Formula; Space group; System; Theory; Remark; Result
cubic SnTi3; Pm-3m; -; vdW-DF-C09; -; "density of states N(E) averaged over approximately E_F ± 0.2 eV 1.433 states/eV per atom; average Fermi velocity 2.022 10⁵ m/s"
tetragonal Al2La4O; I4/mmm; -; hybrid DFT (HSE06); -; density of states N(E) averaged over approximately E_F ± 0.2 eV 0.512 states/eV per atom
L12 SnNi3; Pm-3m; -2.4% axial strain in the [001] direction; MS-B86bl; doubtful: the average over energy may be far from the value at the Fermi level itself, and can even change the other way; density of states N(E) averaged over approximately E_F ± 0.2 eV 0.639 states/eV per atom
tetragonal Ir3MoTa4; I4/mmm; -; rev-vdW-DF2; -; density of states N(E) averaged over approximately E_F ± 0.2 eV 0.911 states/eV per atom